Simulation summary

According to PET-OMAD-S (machine-learned potential), ScNbV4 (F-43m) has a volume of 15 Å³ per atom.

At the SG4 level, SrLi2Al3 (P6/mmm) shows a lowest optical phonon at the zone centre (negative if imaginary) of 114.1 cm⁻¹.

According to PBEsol+D3, Cs2SnCl5I (I4mm) has a calculated smallest direct gap of 1.462 eV.

At the r2SCAN+rVV10 level, Sc3BiSeTe5 (Cm) (remark: without LO-TO splitting) shows a highest zone-center phonon of 259 cm⁻¹.

According to DFT-r2SCAN, Al2B4N5P (R3) has a density of 3.115 g/cm³, a mean distance to the nearest neighbour of 1.630 Å, a lattice constant a of 4.948 Å, a lattice constant c of 14.95 Å and a mean distance from the P site to its 3 nearest neighbours of 1.945 Å.

According to DFT-PBEsol, Co6Zn3Sn2Pb (Immm) has a bulk modulus of 168 GPa.

According to BEEF-vdW, Pt4Pd3In (I4/mmm) has a density of states within about 0.2 eV of the Fermi level of 1.336 states/eV per atom.

According to DFT-PBEsol, Ti4S3O3 (C2) has a magnetic moment of 0.1 μB per atom.

According to HSEsol, KGaSnSeS3 (P1) (at the lattice parameters of KGaGeSeS3) has a calculated smallest direct gap of 3.042 eV.

According to DFT-r2SCAN, KLiBe2Sb2 (P-3m1) (on the lattice of KLiBe2As2) has a mean distance to the nearest neighbour of 2.554 Å and a mean distance from the Sb site to its 3 nearest neighbours of 2.364 Å.

According to DFT-PBEsol, Rb2KTlCl4 (P2/m) has an elastic Debye temperature of 162.6 K.

At the DFT-HSE06 level, Pt3Pd3GeSi2 (P-62m) shows a formation energy of -0.8 eV per atom.